Q: What does r2SCAN give for CsPuTaO₆ in Imma?
A: The average volume per atom is 17.1 Å³/atom.

Q: What does r2SCAN give for Sr2Cu(SeO3)2Cl2 in P21/c?
A: The hole mass along the b-axis is 8.4 m_0, the effective mass of holes at 7° to the a-axis is 14 m_0 and the m_h* (7° from c*) is 31 m_0.

Q: What does r2SCAN+rVV10 give for C₁₀H₉BrRu in P2₁/m?
A: The m_e* along c is 0.91 m_0, the electron effective mass along the b axis is 4.2 m_0 and the effective electron mass along a* is 18 m_0.

Q: What does r2SCAN+rVV10 give for BaAg₂SiSe₂S₂ in C2?
A: The average volume per atom is 24.2 Å³/atom.